compound	system	method	result
post-reaction complex for the gas-phase ligand metathesis Ta(CH3)3Cl2 + AlCl3 → Ta(CH3)2Cl3 + Al(CH3)Cl2	S = 0	ωB97X-D3(BJ)	Ta-C distance (bond that the reaction breaks) 4.69 Å; Ta-C Mayer bond order (bond that the reaction breaks) 0.00; Al-Cl distance (bond that the reaction breaks) 4.41 Å; Al-Cl Mayer bond order (bond that the reaction breaks) 0.00; Ta-Cl distance (bond that the reaction forms) 2.29 Å; Ta-Cl Mayer bond order (bond that the reaction forms) 1.24
gas-phase ligand exchange between Ta(CH3)3Cl2 and AlCl3 to form Ta(CH3)2Cl3 and Al(CH3)Cl2	-	ωB97X-D3(BJ)	Ta-C distance (reacting bond in the first reactant) 2.14 Å; Ta-C Mayer bond order (reacting bond in the first reactant) 1.10; Hirshfeld charge on the Ta in the first reactant 0.68 e; Al-Cl distance (reacting bond in the second reactant) 2.07 Å; Al-Cl Mayer bond order (reacting bond in the second reactant) 1.27; Hirshfeld charge on the Al in the second reactant 0.54 e